First-principles data

Task: estimate the HSE06 result for Bi3Sb3Te4Se2 (P3m1) (remark: doubtful: the step to a band edge, which was taken from another method's bands, may not hold here).
Answer: calculated direct band gap 0.445 eV

Q: What does TPSS give for tetragonal NiPtFe6 (P4/mmm)?
A: The magnetic moment is 2.14 μB/atom.